{"formula": "monoclinic SnSi2Ge3", "sg": "P2_1", "case": "Nb incorporated on the Sn sublattice, 1 in 4", "xc": "DFT (r2SCAN)", "remark": "doubtful", "substitution energy [eV]": 2.3}